DFT results

## Ni$_3$Rh$_2$ [No. 71], (001)-oriented surface, 6.4 Å film
DFT-HSE06 results
density of states within about 0.2 eV of the Fermi level: 0.358 states/eV per atom
spin polarisation near the Fermi level: -40.12 %
largest spin moment on one atom: 1.285 μB

## GaCu$_2$Ca$_2$ [No. 71], (100)-oriented surface, 8.5 Å film
BLYP results
remark: doubtful
density of states within about 0.2 eV of the Fermi level: 0.518 states/eV per atom

## Pt5Zn2Al [Pbam], (100) surface, 13.5 Å film
DFT-HSE06 results
density of states within about 0.2 eV of the Fermi level: 0.309 states/eV per atom

## Zr3CoNi2Al3 [P-62m], (10-10) surface, 5.9 Å film
MS-B86bl results
density of states within about 0.2 eV of the Fermi level: 0.895 states/eV per atom

## GaZr$_3$N [No. 63], (110)-oriented surface, 6.4 Å film
DFT-HSE06 results
density of states within about 0.2 eV of the Fermi level: 0.739 states/eV per atom

## Pt, (111) film, about 9 Å thick, with Pd for the outermost Pt
WC results
density of states within about 0.2 eV of the Fermi level: 2.044 states/eV per atom

## NiMg$_5$ [No. 123], (101)-oriented surface, 9.0 Å film
HISS results
remark: doubtful
density of states within about 0.2 eV of the Fermi level: 0.369 states/eV per atom

## NbTi$_2$B$_4$ [No. 71], (010)-oriented surface, 8.1 Å film
DFT-PBEsol results
density of states within about 0.2 eV of the Fermi level: 0.552 states/eV per atom

## CoFe$_2$ [No. 139], (110)-oriented surface, 7.9 Å film
DFT-PBEsol results
density of states within about 0.2 eV of the Fermi level: 0.762 states/eV per atom
spin polarisation near the Fermi level: -51.08 %
largest spin moment on one atom: 2.777 μB

## ZnSr$_2$Ba$_2$, thin (001)-oriented layer, about 13 Å thick (on the ordered crystal's own axes), with Ca for the outermost Sr
PBEsol+U+SOC results
density of states within about 0.2 eV of the Fermi level: 1.321 states/eV per atom

## CsCl-type HgCa [No. 221]
WC results
density of states within about 0.2 eV of the Fermi level: 0.607 states/eV per atom
mean Fermi velocity: 7.500 10⁵ m/s

## Bi$_3$Sr$_4$Ba$_2$O$_2$ [No. 139], (101)-oriented surface, 14.9 Å film
DFT-PBEsol results
density of states within about 0.2 eV of the Fermi level: 0.583 states/eV per atom

## Sn$_4$CoMn, thin (100)-oriented layer, about 10 Å thick, with In for the outermost Sn
DFT-r2SCAN results
density of states within about 0.2 eV of the Fermi level: 0.473 states/eV per atom
spin polarisation near the Fermi level: -26.16 %
largest spin moment on one atom: 4.129 μB

## NiFeHfSi$_2$ [No. 119], (100)-oriented surface, 7.4 Å film
DFT-r2SCAN results
density of states within about 0.2 eV of the Fermi level: 0.596 states/eV per atom
spin polarisation near the Fermi level: 5.09 %
largest spin moment on one atom: 2.769 μB

## W$_2$Ta$_2$C$_3$Si [No. 12], (010)-oriented surface, 7.7 Å film
TM results
density of states within about 0.2 eV of the Fermi level: 0.453 states/eV per atom

## Pd4Au4Ag [I4/mmm], (100) surface, 12.7 Å film
rev-vdW-DF2 results
density of states within about 0.2 eV of the Fermi level: 0.780 states/eV per atom